DFT results

compound & space group & system & theory & result \\
\hline
orthorhombic AsGa$_{2}$InSb$_{2}$ & Imm2 & - & PET-OMAD-S (machine-learned potential) & bulk modulus 50 GPa \\
cubic MgPdScSn & F$\bar{4}$3m & - & PBEsol & volume per atom 19 Å³ per atom \\
tetragonal Cd$_{4}$MgS$_{5}$ & I$\bar{4}$m2 & - & PET-OMAD-S (machine-learned potential) & polycrystalline shear modulus in the Voigt-Reuss-Hill approximation 16.73 GPa; Young's modulus (Voigt–Reuss–Hill average) 45.85 GPa; elastic stiffness coefficient c$_{11}$ 86.80 GPa; elastic stiffness coefficient c$_{12}$ 37.77 GPa; elastic stiffness coefficient c$_{13}$ 52.74 GPa; elastic stiffness coefficient c$_{33}$ 70.36 GPa \\
monoclinic Se$_{4}$Sn$_{2}$Te$_{2}$Ti & C2/m & under 1.5 GPa & rVV10 & a-axis lattice constant 13.31 Å; lattice constant b 3.799 Å; lattice constant c 9.905 Å; crystal density 5.789 g/cm^3; average nearest-neighbor distance 2.676 Å; distance from tellurium to the closest atom in its first coordination shell 2.805 Å \\